Simulation summary

When a Rh substitutional on Ti in rhombohedral Pb2ZrTiO6 (PZT 50/50) in R3m is calculated with HSE06 (remark: less sure for a partly filled d or f shell; the host's gap is unsure), the (0/1+) defect level above the top of the valence band is 0.70 eV, the (0/1+) defect level below the bottom of the conduction band is 3.22 eV, the (1−/0) defect level above the top of the valence band is 0.98 eV and the (1−/0) defect level below the bottom of the conduction band is 2.93 eV. We ran r²SCAN on Mg-Sn co-doped wurtzite GaN with 16.7% Mg and 16.7% Sn on the cation sites (zero stress, one Ga32Mg8Sn8N48 SQS supercell, coherent switching path through the planar layered-hexagonal structure) (remark: not checked against measurements) and found that its polarization switching barrier is 352.8 meV per formula unit, its ΔE between final and initial polarization states, E_final − E_initial, with dopants kept on their original sites is -1.0 meV per formula unit and its half of the polarisation reversal 2P_s along the c-axis is 125.6 μC cm⁻².